Simulation summary

Q: What does r²SCAN+SOC give for tetragonal Cs$_{2}$PtClF$_{5}$ in I4mm (remark: doubtful: the cell and its end members may not have kept one structure)?
A: The formation energy referenced to the Fm$\bar{3}$m phases of Cs$_{2}$PtF$_{6}$ and Cs$_{2}$PtCl$_{6}$ is 18.31 meV atom⁻¹.